{"compound": "MnTe5", "space_group": "Cmmm, orthorhombic", "method": "hybrid DFT (HSE06)", "remark": "not the ground state; doubtful: it includes the strain energy of another functional's geometry", "formation enthalpy [eV/atom]": -0.1}
{"compound": "HfZrO6", "space_group": "Pm, monoclinic", "method": "r2SCAN+D3(BJ)", "formation enthalpy [eV/atom]": -2.7}
{"compound": "Y2S2Te", "space_group": "Immm, orthorhombic", "method": "DFT (PBEsol)", "formation enthalpy [eV/atom]": -1.9}
{"compound": "K2In", "space_group": "P6/mmm", "method": "WC", "formation enthalpy [eV/atom]": 0.1}